the study of a magnetic slab (r²SCAN) gives Co3Mn2Si [P-3m1] a surface enhancement of the magnetic moment of the most magnetic element of 0.53 μB. the study of a magnetic slab (r²SCAN) gives Heusler Co2GeTi a surface enhancement of the magnetic moment of the most magnetic element of -0.25 μB.